Calculated properties

According to DFT (r2SCAN), Lu-doped polar orthorhombic HfO2 (Pca2₁) with Lu on 6.25% of cation sites and charge-compensating vacancies on 1.56% of O sites ((111) film with ε_xx = ε_yy = -2% in the film plane, one quasirandom Hf30Lu2O63 supercell, monodomain, index 1 for the long axis, index 3 for the polarization direction relative to fluorite) (remark: not checked against measurements) has a piezoelectric constant d33,f of a clamped film (along its normal) of -2.74 pm/V.